PBEsol on HSE06 geometries predicts that a Ga(Zn)-Cu(Zn) pair in zinc oxide (charge +1, spin 1/2, about C1 symmetry, nucleus: Zn with 4 O at 1.96 to 1.99 Å, 3.17 Å from the atom with the most spin) (remark: the isotropic part lacks core polarization) has an a_iso(⁶⁷Zn) of -2.05 MHz and a ⁶⁷Zn anisotropic hyperfine constant b (A∥ = a + 2b) of -0.55 MHz.